DFT results

Ti6PdSn (No. 143) was studied in optB88-vdW (remark: doubtful: it includes the strain energy of another functional's geometry), where its energy relative to the ordered Pm-3 structure equals -25.42 meV atom⁻¹.